[CCSD(T)//ωB97X-D3(BJ)] gaseous PtCl2, name: platinum dichloride (remark: not checked against measurements): vertical ionization energy = 10.64 eV, adiabatic ionization energy = 10.62 eV, vertical electron affinity = 3.46 eV, adiabatic electron affinity = 3.59 eV, anion vertical detachment energy = 3.74 eV
[CCSD(T)//ωB97X-D3(BJ)] gaseous SnMe(NH2)3, name: triamido(methyl)tin (remark: not checked against measurements): vertical ionization energy = 8.96 eV, adiabatic ionization energy = 8.33 eV
[PBE0-D3(BJ)//ωB97X-D3(BJ)] gaseous PH(NMe2), name: (dimethylamido)hydridophosphorus (remark: not checked against measurements): vertical ionization energy = 6.92 eV, adiabatic ionization energy = 6.81 eV, vertical electron affinity = 0.05 eV, adiabatic electron affinity = 0.62 eV, anion vertical detachment energy = 1.05 eV
[ωB97M-V//ωB97X-D3(BJ)] gaseous AlCl2(NH2), name: amidodichloroaluminium: vertical ionization energy = 10.51 eV
[r2SCAN-D4//ωB97X-D3(BJ)] gaseous FeCp(SiH3)(CO), name: carbonyl(cyclopentadienyl)(silyl)iron (remark: not checked against measurements): vertical ionization energy = 7.88 eV, vertical electron affinity = 1.43 eV, adiabatic electron affinity = 1.82 eV, anion vertical detachment energy = 1.97 eV
[r2SCAN-D4//ωB97X-D3(BJ)] gaseous PFBr, name: bromofluorophosphorus (remark: not checked against measurements): vertical ionization energy = 8.84 eV, adiabatic ionization energy = 8.70 eV, vertical electron affinity = 0.91 eV, adiabatic electron affinity = 1.15 eV, anion vertical detachment energy = 1.32 eV
[r2SCAN-D4//ωB97X-D3(BJ)] gaseous RhHCl2, name: dichlorohydridorhodium (remark: not checked against measurements; a ground state's spin is unsure): vertical ionization energy = 9.59 eV, adiabatic ionization energy (the cation is rearranged) = 9.17 eV, vertical electron affinity = 3.07 eV, adiabatic electron affinity = 3.19 eV
[r2SCAN-D4//ωB97X-D3(BJ)] gaseous Ni(MeCp)(OH), name: hydroxo(methylcyclopentadienyl)nickel (remark: not checked against measurements): vertical ionization energy = 7.67 eV, adiabatic ionization energy = 7.37 eV